DFT results

low-density amorphous structure of InGaZnO4 at 5.24 grams per cubic centimetre, O atom (bonded to 1 In, 1 Ga and 2 Zn at 1.90 to 2.19 Å), melt-quench model no. 5, without defects
functional: r²SCAN
remark: such values missed their lab check; a learned potential made the glass; the sign means little, as η is near 1
¹⁷O quadrupole coupling constant (C_Q): -3.07 MHz
asymmetry parameter η of the electric field gradient tensor: 0.91